Simulation summary

| crystal | symmetry | functional | unit-cell edge length a [Å] | cell parameter along the b axis [Å] | unit cell dimension c [Å] | lattice parameter β [degrees] |
|---|---|---|---|---|---|---|
| KEuSiS4 | P21 | r2SCAN0 | 6.495 | 6.653 | 8.596 | 107.17 |